r²SCAN+rVV10 gives a Mo atom (in F4Mo; bonded to 4 F, and to 2 O of the surface) of reacted MoF6 (split into F4Mo (on Ga and O) and 2 × F (on Ga)) on bare β-Ga2O3(010) (coverage 0.73 per nm²) (remark: the surface is metastable, as it has a lower form; other products may be lower) a distance from Mo to its nearest bonded F neighbour of 1.82 Å, a largest bonded Mo–F distance of 2.15 Å, a minimum adsorbate–substrate bond length d(Mo–O) of 1.75 Å, a length of the longest bond from molybdenum to surface oxygen of 1.81 Å and a z − z(top heavy atom of the adsorbate-free surface) of 1.5 Å.